1. F migration toward the Ni/Si-terminated (111) face of NiSi from just beneath it, cell convention b < a < c, the least tightly bound atom in a 10.4 F/nm² overlayer (8 per cell), the others kept adsorbed, most stable site with 2.15 Å ≤ d ≤ 4.3 Å → most stable site with d ≤ 2.15 Å, d the depth: r2SCAN+rVV10 on rescaled rev-vdW-DF2 geometries (remark: not checked against measurements; a host atom moved far off its site; the saddle leads to a state with a displaced host atom; not the effective barrier, as the route passes a lower minimum that would trap the atom) energy of the saddle point relative to the starting site, without zero-point energy 0.96 eV